crystal, system, theory, remark, result
M-phase (P21/c) ZrO2 (-111) film with 2 layers of metal ions and vacuum on both sides, clean surface, HSE06 on r2SCAN+rVV10 geometries, not checked against measurements; the k-mesh can miss a band edge, average ionization potential of the two surfaces 7.47 eV; mean of the top- and bottom-surface EAs 2.21 eV; computed band gap E_g (counting any surface states) 5.26 eV
unsupported 8-cation-layer (101) slab cleaved from ferroelectric o-HfO2 (Pca21), "polar c axis, 3 NH substituting for O per face in a 36 Å² surface cell", one-shot HSE06 on r2SCAN+rVV10 orbitals and geometries, this method missed its lab check; it may have no barrier to the lower form; sensitive to the arrangement of H; only metastable; the k-mesh can miss a band edge, ionization energy from the bulk VBM at the positive polar surface 5.72 eV; ionization energy (IE) from the bulk VBM at the face with negative polarization charge 7.57 eV
M-phase (P21/c) Hf0.5Zr0.5O2 (-101) film with 8 layers of metal ions and vacuum on both sides, "Hf and Zr ordered in alternating planes, 1 × (O → 2 F) per face per 35 Å² surface cell", HSE06 on r2SCAN+rVV10 geometries, not checked against measurements; the k-mesh can miss a band edge, average ionization potential of the two surfaces 9.48 eV; mean of the top- and bottom-surface EAs 3.96 eV; computed band gap E_g (counting any surface states) 5.53 eV